{"compound": "VHfS4", "space_group": "P2_1/c", "method": "DFT-PBEsol", "average S-site bond length (3 nearest neighbors) [Å]": 2.427}